Computed values

cubic perovskite MgCsF3 by HSE06 -> calculated minimum direct band gap 9.09 eV